formula; space group; case; method; remark; ³¹P principal hyperfine coupling constant (smallest in magnitude) [MHz]; ³¹P hyperfine parameter Ayy (principal value of intermediate magnitude) [MHz]; ³¹P principal hyperfine coupling constant (largest in magnitude) [MHz]
zinc-blende InP; F-43m; Si on P's site, charge 0, spin 1/2, about Cs symmetry, nucleus: P with 4 In at 2.55 to 2.57 Å, 4.16 Å from the atom with the most spin; HSE06; "sensitive to the k-mesh; the isotropic part lacks core polarization"; -1.32; -1.43; 30.7